DFT results

O on B's site beside a vacancy of N in free-standing monolayer h-BN by r2SCAN+rVV10 + SOC (remark: the electrons may not be bound; the conduction band edge is a weakly bound state; an unsure charge correction; such values missed their lab check) => transition level below conduction band (-1/-2) -0.85 eV
non-crystalline InGaZnO₄, O atom (bonded to 2 In, 1 Ga and 1 Zn; 3.15 Å from the defect) at an O vacancy holding two H (charge 0; as two H on metals; the missing O was bonded to 1 Ga and 3 Zn; nearest metals Zn at 1.7 Å, Zn at 1.9 Å, Zn at 2.5 Å, Ga at 3.1 Å and In at 3.4 Å) by r²SCAN (remark: such values missed their lab check; a learned potential made the glass) => quadrupole coupling C_Q of ¹⁷O -2.98 MHz, field-gradient asymmetry η 0.42
c-Si, H at an interstitial site (Hᵢ), charge -1, C3v symmetry, local vibrational mode: the 2nd highest of 2, a bend or wag of H across its bond to Si, 2-fold degenerate by r²SCAN (remark: may depend on the cell's size and k-points) => share of the mode's kinetic energy (on the defect's H) 0.97
NbCl₅ adsorbed on the clean Ir(111) surface, coverage 0.98 × 10¹⁴ cm⁻², molecular state by vdW-DF2 (remark: the same calculation in r2SCAN+rVV10 missed its lab check) => adsorption energy (negative if bound) -1.40 eV
the gas-phase dissociation HfCl4(OH2) → HfCl3(OH2) + Cl by PBE0-D3(BJ)//ωB97X-D3(BJ) (remark: not checked against measurements) => bond dissociation energy at 0 K 5.09 eV
w-AlN, P at the Al position (P_Al), N_defect = 1e20 cm^-3, charge state +2, free-carrier scattering omitted by r2SCAN + T-matrix and Boltzmann transport (remark: this method missed its lab check on dopants that give free carriers) => mean phonon-defect scattering rate from the mass change alone (2 THz) 0.0025 ns⁻¹, mean phonon-defect scattering rate from the mass change alone (3 THz) 0.014 ns⁻¹, mean phonon-defect scattering rate from the mass change alone (4 THz) 0.047 ns⁻¹, mean phonon-defect scattering rate from the mass change alone (6 THz) 0.37 ns⁻¹, mean phonon-defect scattering rate from the mass change alone (8 THz) 2.5 ns⁻¹, mean phonon-defect scattering rate from the mass change alone (12 THz) 2.9 ns⁻¹
amorphous In-Ga-O with In:Ga = 1:1, In atom (bonded to 5 O; 2.86 Å from the defect) at interstitial H (charge +1; as a hydroxyl; nearest metals Ga at 2.4 Å, In at 2.7 Å, Ga at 2.8 Å, In at 2.9 Å and In at 3.1 Å) by r²SCAN (remark: such values missed their lab check, which had only other elements; a learned potential made the glass; includes a lasting rearrangement of the glass) => quadrupole coupling C_Q of ¹¹⁵In 310 MHz, field-gradient asymmetry η 0.51
bare TiN(100) slab, reaction [C5H7O2]* + Ru(dmbd)(CO)3 → [C5H7O2]Ru(dmbd)(CO)2* + CO (Ru(dmbd)(CO)3 = tricarbonyl(2,3-dimethylbutadiene)ruthenium) at a full inhibitor layer of acetylacetone (enol) (bound by Hacac → C5H7O2* + ½ H2; 3.4 per nm²), less one molecule per cell,, 1.78 nm² slab cell, gas phase at 10 Pa by transition-state theory on optB88-vdW//r2SCAN+rVV10 (remark: not checked against measurements; from a constrained structure, not a true saddle; its electronic state is in doubt; with estimated vibrations) => log10 of the rate constant of the reaction from the adsorbed state in s⁻¹ (250 °C) -14.9